Task: estimate the HSE06+D3 result for AgCdGaTe$_3$ (I$\bar{4}$2d, no. 122).
Answer: E$_f$ -0.4 eV per atom

Q: What does r2SCAN give for ScIn$_7$N$_8$ (Cm, no. 8)?
A: The modulus of elasticity in shear is 54 GPa and the Young modulus is 144 GPa.

Q: What does the study of a defect (r2SCAN+rVV10, along one configuration coordinate) give for a carbon substitutional on tellurium in Cd$_2$TeSe (P$\bar{4}$m2, no. 115)?
A: The full width at half maximum of the defect emission at 300 K is 0.34 eV.

Q: What does r2SCAN give for the (201) surface of TaV2C (Cm)?
A: The surface energy γ is 2.2 J/m^2.